Calculated properties

| formula | case | functional | remark | result |
|---|---|---|---|---|
| gaseous HfF3(NH2) | name: amidotrifluorohafnium | binary-encounter-Bethe (BEB) theory on G0W0 levels//ωB97X-D3(BJ) | not checked against measurements | Maxwellian electron-impact ionization rate coefficient at T_e = 2 eV 9e-17 m³/s; Maxwellian electron-impact ionization rate coefficient at T_e = 3 eV 9.5e-16 m³/s; Maxwellian electron-impact ionization rate coefficient at T_e = 5 eV 8e-15 m³/s; Maxwellian electron-impact ionization rate coefficient at T_e = 10 eV 5.1e-14 m³/s |
| interstitial O near the interface of amorphous Al2O3 on bixbyite In2O3(001) | 0.0 Å into the amorphous Al2O3 from interface 2, bonded to 1 Al + 1 In + 1 O at charge +2, bonded to 4 In at charge -2 | HSE | one site in one model; a metastable level; this method missed its lab check; includes rebonding | vertical level above valence band of bixbyite In2O3 (charge +1 to 0) 3.28 eV; energy gained by relaxing the defect in charge state 0 from the geometry of charge state +1 2.21 eV; ΔQ (+1/0) 10.9 amu^½ Å |
| ionizing electron–TiF4(OH2) collision producing TiF4 + H2O⁺ + 2e in the gas phase | - | CCSD(T)//ωB97X-D3(BJ) | not checked against measurements; some of this molecule's thresholds have a large triples correction | thermochemical threshold at 0 K 13.06 eV |
| Ru at the Σ13 (320)[001] symmetric tilt grain boundary in fcc Cu | substituting for Cu 3.4 Å from the boundary plane, one solute atom per 0.69 nm² | r²SCAN | this method missed its lab check | energy change on moving the solute from a substitutional site in bulk Cu to the segregation site 0.04 eV |